First-principles data

HSE06 on r²SCAN geometries run on amorphous InGaZnO₄ quenched at 270 K/ps, Ga atom (bonded to 4 O; 2.36 Å from the defect) at an O vacancy holding two H (charge +2; as one H on metal and a hydroxyl; the missing O was bonded to 1 In, 1 Ga and 2 Zn; nearest metals Ga at 1.8 Å, In at 2.1 Å, Zn at 2.4 Å, Zn at 2.5 Å and In at 3.5 Å) (remark: such values missed their lab check; a learned potential made the glass; the sign means little, as η is near 1) finished: quadrupole coupling C_Q of ⁷¹Ga = -12.2 MHz